Simulation summary

## BaNb2O3(PO4)2 [R-3c], electrons
HSE06 with spin–orbit coupling results
thermoelectric power (TEP) at 900 K with doping of 1e+18 per cubic centimetre: -831 μV/K
thermoelectric power (TEP) at 900 K with doping of 1e+19 per cubic centimetre: -632 μV/K
thermoelectric power (TEP) at 900 K with doping of 1e+20 per cubic centimetre: -434 μV/K
thermoelectric power (TEP) at 900 K with doping of 1e+21 per cubic centimetre: -234 μV/K

## Ba3Lu2O6 [I4/mmm, #139], p-type transport
HSE06 with spin–orbit coupling results
thermoelectric power (TEP) at 900 K with doping of 1e+18 per cubic centimetre: 840 μV/K
thermoelectric power (TEP) at 900 K with doping of 1e+19 per cubic centimetre: 642 μV/K
thermoelectric power (TEP) at 900 K with doping of 1e+20 per cubic centimetre: 444 μV/K
thermoelectric power (TEP) at 900 K with doping of 1e+21 per cubic centimetre: 250 μV/K

## Bi4SnTe7 [P-3m1], holes
r²SCAN with spin–orbit coupling results
remark: The undoped crystal's own electrons and holes change the coefficient by 10 μV/K or more up to 10¹⁹ per cm³ at 300 K, up to 10²⁰ at 600 K and up to 10²⁰ at 900 K, and the second set's often at heavier doping and lower temperature too. Those values, of which some even have their sign reversed, hang on the gap, and on giving electrons and holes the same relaxation time. r2SCAN usually makes a gap too narrow. HSE06 gives these bands a gap of 0.06 eV
thermoelectric power (TEP) at 900 K with doping of 1e+18 per cubic centimetre: -24 μV/K
thermoelectric power (TEP) at 900 K with doping of 1e+19 per cubic centimetre: -16 μV/K
thermoelectric power (TEP) at 900 K with doping of 1e+20 per cubic centimetre: 51 μV/K

## Ca5Ga2Sb6 [Pbam], holes
r²SCAN with spin–orbit coupling results
remark: The undoped crystal's own electrons and holes change the coefficient by 10 μV/K or more up to 10¹⁹ per cm³ at 300 K, up to 10²⁰ at 600 K and up to 10²⁰ at 900 K, and the second set's often at heavier doping and lower temperature too. Those values, of which some even have their sign reversed, hang on the gap, and on giving electrons and holes the same relaxation time. r2SCAN usually makes a gap too narrow. HSE06 gives these bands a gap of 0.30 eV
thermoelectric power (TEP) at 900 K with doping of 1e+19 per cubic centimetre: 1 μV/K

## Sr5Nb4O15 [P-3c1, #165], CB electrons
HSE06 with spin–orbit coupling results
thermoelectric power (TEP) at 900 K with doping of 1e+18 per cubic centimetre: -794 μV/K
thermoelectric power (TEP) at 900 K with doping of 1e+19 per cubic centimetre: -596 μV/K
thermoelectric power (TEP) at 900 K with doping of 1e+20 per cubic centimetre: -399 μV/K
thermoelectric power (TEP) at 900 K with doping of 1e+21 per cubic centimetre: -209 μV/K

## metacinnabar (mercuric sulfide), p-type transport
HSE06 with spin–orbit coupling results
thermoelectric power (TEP) at 900 K with doping of 1e+18 per cubic centimetre: -104 μV/K
thermoelectric power (TEP) at 900 K with doping of 1e+19 per cubic centimetre: 284 μV/K
thermoelectric power (TEP) at 900 K with doping of 1e+20 per cubic centimetre: 302 μV/K
thermoelectric power (TEP) at 900 K with doping of 1e+21 per cubic centimetre: 131 μV/K

## SnS2 (tin(IV) sulfide) [R-3m, #166], p-type transport
HSE06 with spin–orbit coupling results
thermoelectric power (TEP) at 900 K with doping of 1e+18 per cubic centimetre: 842 μV/K
thermoelectric power (TEP) at 900 K with doping of 1e+19 per cubic centimetre: 643 μV/K
thermoelectric power (TEP) at 900 K with doping of 1e+20 per cubic centimetre: 445 μV/K
thermoelectric power (TEP) at 900 K with doping of 1e+21 per cubic centimetre: 250 μV/K

## Cu2CdSnTe2S2 [Fmm2, #42], p-type transport
HSE06 with spin–orbit coupling results
thermoelectric power (TEP) at 900 K with doping of 1e+18 per cubic centimetre: -7 μV/K
thermoelectric power (TEP) at 900 K with doping of 1e+19 per cubic centimetre: 404 μV/K
thermoelectric power (TEP) at 900 K with doping of 1e+20 per cubic centimetre: 266 μV/K
thermoelectric power (TEP) at 900 K with doping of 1e+21 per cubic centimetre: 125 μV/K

## löllingite (iron diarsenide), p-type transport
HSE06 with spin–orbit coupling results
thermoelectric power (TEP) at 900 K with doping of 1e+21 per cubic centimetre: 191 μV/K

## SrSnP [P4/nmm], electrons
r²SCAN with spin–orbit coupling results
remark: The undoped crystal's own electrons and holes change the coefficient by 10 μV/K or more up to 10²¹ per cm³ at 300 K, up to 10²¹ at 600 K and up to 10²¹ at 900 K, and the second set's often at heavier doping and lower temperature too. Those values hang on the overlap, and on giving electrons and holes the same relaxation time. r2SCAN can close a real gap. HSE06 gives these bands no gap
thermoelectric power (TEP) at 900 K with doping of 1e+18 per cubic centimetre: -9 μV/K
thermoelectric power (TEP) at 900 K with doping of 1e+19 per cubic centimetre: -9 μV/K
thermoelectric power (TEP) at 900 K with doping of 1e+20 per cubic centimetre: -9 μV/K
thermoelectric power (TEP) at 900 K with doping of 1e+21 per cubic centimetre: -6 μV/K

## ReP3 [Pnma, #62], CB electrons
HSE06 with spin–orbit coupling results
thermoelectric power (TEP) at 900 K with doping of 1e+18 per cubic centimetre: -58 μV/K
thermoelectric power (TEP) at 900 K with doping of 1e+19 per cubic centimetre: -219 μV/K
thermoelectric power (TEP) at 900 K with doping of 1e+20 per cubic centimetre: -300 μV/K
thermoelectric power (TEP) at 900 K with doping of 1e+21 per cubic centimetre: -162 μV/K

## Sr2ZnWO6 [I4/m], holes
HSE06 with spin–orbit coupling results
thermoelectric power (TEP) at 900 K with doping of 1e+18 per cubic centimetre: 838 μV/K
thermoelectric power (TEP) at 900 K with doping of 1e+19 per cubic centimetre: 639 μV/K
thermoelectric power (TEP) at 900 K with doping of 1e+20 per cubic centimetre: 441 μV/K
thermoelectric power (TEP) at 900 K with doping of 1e+21 per cubic centimetre: 247 μV/K

## BaCaGaF7 [P2/c, #13], p-type transport
r²SCAN with spin–orbit coupling results
remark: The holes are so heavy that they may hop rather than move in bands, which the calculation assumes
thermoelectric power (TEP) at 900 K with doping of 1e+18 per cubic centimetre: 835 μV/K
thermoelectric power (TEP) at 900 K with doping of 1e+19 per cubic centimetre: 636 μV/K
thermoelectric power (TEP) at 900 K with doping of 1e+20 per cubic centimetre: 438 μV/K
thermoelectric power (TEP) at 900 K with doping of 1e+21 per cubic centimetre: 245 μV/K

## 19H-silicon carbide, CB electrons
r²SCAN with spin–orbit coupling results
thermoelectric power (TEP) at 900 K with doping of 1e+18 per cubic centimetre: -614 μV/K
thermoelectric power (TEP) at 900 K with doping of 1e+19 per cubic centimetre: -416 μV/K
thermoelectric power (TEP) at 900 K with doping of 1e+20 per cubic centimetre: -226 μV/K
thermoelectric power (TEP) at 900 K with doping of 1e+21 per cubic centimetre: -84 μV/K

## sulvanite Cu3VS4, CB electrons
HSE06 with spin–orbit coupling results
thermoelectric power (TEP) at 900 K with doping of 1e+18 per cubic centimetre: -821 μV/K
thermoelectric power (TEP) at 900 K with doping of 1e+19 per cubic centimetre: -622 μV/K
thermoelectric power (TEP) at 900 K with doping of 1e+20 per cubic centimetre: -425 μV/K
thermoelectric power (TEP) at 900 K with doping of 1e+21 per cubic centimetre: -232 μV/K

## Ca3Al2Si2 [Immm, #71], p-type transport
HSE06 with spin–orbit coupling results
thermoelectric power (TEP) at 900 K with doping of 1e+20 per cubic centimetre: -2 μV/K

## bowieite (rhodium sesquisulfide), CB electrons
r²SCAN with spin–orbit coupling results
remark: The undoped crystal's own electrons and holes change the coefficient by 10 μV/K or more up to 10¹⁹ per cm³ at 600 K and up to 10²⁰ at 900 K, and the second set's often at heavier doping and lower temperature too. Those values, of which some even have their sign reversed, hang on the gap, and on giving electrons and holes the same relaxation time. r2SCAN usually makes a gap too narrow
thermoelectric power (TEP) at 900 K with doping of 1e+18 per cubic centimetre: 11 μV/K

## TlF3 (thallium trifluoride) [Pnma, #62], p-type transport
HSE06 with spin–orbit coupling results
remark: The holes are so heavy that they may hop rather than move in bands, which the calculation assumes
thermoelectric power (TEP) at 900 K with doping of 1e+18 per cubic centimetre: 936 μV/K
thermoelectric power (TEP) at 900 K with doping of 1e+19 per cubic centimetre: 738 μV/K
thermoelectric power (TEP) at 900 K with doping of 1e+20 per cubic centimetre: 539 μV/K
thermoelectric power (TEP) at 900 K with doping of 1e+21 per cubic centimetre: 341 μV/K

## BaMg3Sn2 [C2/m, #12], CB electrons
r²SCAN with spin–orbit coupling results
remark: The undoped crystal's own electrons and holes change the coefficient by 10 μV/K or more up to 10²¹ per cm³ at 300 K, up to 10²¹ at 600 K and up to 10²¹ at 900 K, and the second set's often at heavier doping and lower temperature too. Those values, of which some even have their sign reversed, hang on the overlap, and on giving electrons and holes the same relaxation time. r2SCAN can close a real gap. HSE06 gives these bands no gap
thermoelectric power (TEP) at 900 K with doping of 1e+21 per cubic centimetre: -4 μV/K

## Li2B6O9F2 [Cc, #9], CB electrons
r²SCAN with spin–orbit coupling results
thermoelectric power (TEP) at 900 K with doping of 1e+21 per cubic centimetre: -45 μV/K

## pyrite iron(II) disulfide [Pa-3, #205], p-type transport
HSE06 with spin–orbit coupling results
thermoelectric power (TEP) at 900 K with doping of 1e+18 per cubic centimetre: 944 μV/K
thermoelectric power (TEP) at 900 K with doping of 1e+19 per cubic centimetre: 746 μV/K
thermoelectric power (TEP) at 900 K with doping of 1e+20 per cubic centimetre: 548 μV/K
thermoelectric power (TEP) at 900 K with doping of 1e+21 per cubic centimetre: 350 μV/K

## Ta3AlC2 MAX phase, p-type transport
r²SCAN with spin–orbit coupling results
remark: The undoped crystal's own electrons and holes change the coefficient by 10 μV/K or more up to 10²⁰ per cm³ at 300 K, up to 10²¹ at 600 K and up to 10²¹ at 900 K, and the second set's often at heavier doping and lower temperature too. Those values, of which some even have their sign reversed, hang on the overlap, and on giving electrons and holes the same relaxation time. r2SCAN can close a real gap. HSE06 gives these bands no gap
thermoelectric power (TEP) at 900 K with doping of 1e+20 per cubic centimetre: -3 μV/K

## tetradymite-type Sb2Te2Se, CB electrons
r²SCAN with spin–orbit coupling results
remark: The undoped crystal's own electrons and holes change the coefficient by 10 μV/K or more up to 10¹⁸ per cm³ at 300 K, up to 10¹⁹ at 600 K and up to 10¹⁹ at 900 K, and the second set's often at heavier doping and lower temperature too. Those values, of which some even have their sign reversed, hang on the gap, and on giving electrons and holes the same relaxation time. r2SCAN usually makes a gap too narrow. HSE06 gives these bands a gap of 0.03 eV
thermoelectric power (TEP) at 900 K with doping of 1e+18 per cubic centimetre: 3 μV/K

## Ba3Sb2O [Pbam], holes
r²SCAN with spin–orbit coupling results
remark: The undoped crystal's own electrons and holes change the coefficient by 10 μV/K or more up to 10¹⁸ per cm³ at 600 K and up to 10¹⁹ at 900 K, and the second set's often at heavier doping and lower temperature too. Those values, of which some even have their sign reversed, hang on the gap, and on giving electrons and holes the same relaxation time. r2SCAN usually makes a gap too narrow. HSE06 gives these bands a gap of 0.90 eV
thermoelectric power (TEP) at 900 K with doping of 1e+18 per cubic centimetre: -47 μV/K

## Tl2PbMo2O8 [R-3m, #166], p-type transport
HSE06 with spin–orbit coupling results
thermoelectric power (TEP) at 900 K with doping of 1e+18 per cubic centimetre: 800 μV/K
thermoelectric power (TEP) at 900 K with doping of 1e+19 per cubic centimetre: 602 μV/K
thermoelectric power (TEP) at 900 K with doping of 1e+20 per cubic centimetre: 404 μV/K
thermoelectric power (TEP) at 900 K with doping of 1e+21 per cubic centimetre: 204 μV/K

## Zn5Se4S [P3m1], holes
HSE06 with spin–orbit coupling results
thermoelectric power (TEP) at 900 K with doping of 1e+18 per cubic centimetre: 611 μV/K
thermoelectric power (TEP) at 900 K with doping of 1e+19 per cubic centimetre: 415 μV/K
thermoelectric power (TEP) at 900 K with doping of 1e+20 per cubic centimetre: 239 μV/K
thermoelectric power (TEP) at 900 K with doping of 1e+21 per cubic centimetre: 111 μV/K

## SrInF5 [C2/c, #15], p-type transport
HSE06 with spin–orbit coupling results
thermoelectric power (TEP) at 900 K with doping of 1e+18 per cubic centimetre: 826 μV/K
thermoelectric power (TEP) at 900 K with doping of 1e+19 per cubic centimetre: 628 μV/K
thermoelectric power (TEP) at 900 K with doping of 1e+20 per cubic centimetre: 430 μV/K
thermoelectric power (TEP) at 900 K with doping of 1e+21 per cubic centimetre: 232 μV/K

## Ba3Mg2Cu2P4 [P-3m1, #164], CB electrons
r²SCAN with spin–orbit coupling results
remark: The undoped crystal's own electrons and holes change the coefficient by 10 μV/K or more up to 10¹⁸ per cm³ at 300 K, up to 10¹⁹ at 600 K and up to 10²⁰ at 900 K, and the second set's often at heavier doping and lower temperature too. Those values, of which some even have their sign reversed, hang on the gap, and on giving electrons and holes the same relaxation time. r2SCAN usually makes a gap too narrow. HSE06 gives these bands a gap of 0.72 eV
thermoelectric power (TEP) at 900 K with doping of 1e+19 per cubic centimetre: 8 μV/K

## hexagonal GeSb2Te4 [R-3m], electrons
r²SCAN with spin–orbit coupling results
remark: The undoped crystal's own electrons and holes change the coefficient by 10 μV/K or more up to 10¹⁸ per cm³ at 300 K, up to 10¹⁹ at 600 K and up to 10²⁰ at 900 K, and the second set's often at heavier doping and lower temperature too. Those values, of which some even have their sign reversed, hang on the gap, and on giving electrons and holes the same relaxation time. r2SCAN usually makes a gap too narrow. HSE06 gives these bands a gap of 0.21 eV
thermoelectric power (TEP) at 900 K with doping of 1e+18 per cubic centimetre: 31 μV/K
thermoelectric power (TEP) at 900 K with doping of 1e+19 per cubic centimetre: -23 μV/K

## ZnS (zinc sulphide) [P3m1, #156], p-type transport
r²SCAN with spin–orbit coupling results
thermoelectric power (TEP) at 900 K with doping of 1e+18 per cubic centimetre: 730 μV/K
thermoelectric power (TEP) at 900 K with doping of 1e+19 per cubic centimetre: 532 μV/K
thermoelectric power (TEP) at 900 K with doping of 1e+20 per cubic centimetre: 336 μV/K
thermoelectric power (TEP) at 900 K with doping of 1e+21 per cubic centimetre: 154 μV/K

## CaAu2O4 [I4_1/a, #88], p-type transport
HSE06 with spin–orbit coupling results
thermoelectric power (TEP) at 900 K with doping of 1e+18 per cubic centimetre: 831 μV/K
thermoelectric power (TEP) at 900 K with doping of 1e+19 per cubic centimetre: 632 μV/K
thermoelectric power (TEP) at 900 K with doping of 1e+20 per cubic centimetre: 435 μV/K
thermoelectric power (TEP) at 900 K with doping of 1e+21 per cubic centimetre: 245 μV/K

## vacancy-ordered double perovskite cesium hexabromoplatinate, p-type transport
HSE06 with spin–orbit coupling results
thermoelectric power (TEP) at 900 K with doping of 1e+18 per cubic centimetre: 819 μV/K
thermoelectric power (TEP) at 900 K with doping of 1e+19 per cubic centimetre: 621 μV/K
thermoelectric power (TEP) at 900 K with doping of 1e+20 per cubic centimetre: 423 μV/K
thermoelectric power (TEP) at 900 K with doping of 1e+21 per cubic centimetre: 230 μV/K